Computed values

scheelite HfGeO4, ε = -1.5% along [100], all other strain components zero; DFT (PBE) (remark: doubtful); effective mass of electrons: 0.72 m0
HfSn3O8 [#111], at 6 GPa; revPBE; effective mass of electrons: 0.23 m0
MgBiSbSe4 [C2/m], +2% uniaxial strain along [100]; DFT (PBE) (remark: doubtful: the differences between the cells may be largely numerical noise or rounding); effective mass of electrons: 0.27 m0
thortveitite-type Mg2As2O7, ε = +2% along [100], all other strain components zero; DFT (r2SCAN); effective mass of electrons: 0.41 m0